Simulation summary

| compound | case | method | remark | change in the cell's dipole moment on adsorption (positive if its positive end points outward) [e Å] | zero-point correction to the adsorption energy [eV] | harmonic entropy of adsorption (250 °C, 1 bar) [J/(mol K)] |
|---|---|---|---|---|---|---|
| amorphous HfO2 with 6.7 OH per nm² | bis(cyclopentadienyl)dihydridomolybdenum adsorbed, 1.19 nm² cell | r2SCAN+rVV10 | one patch of a glass that a learned potential made | 0.38 | 0.02 | -182 |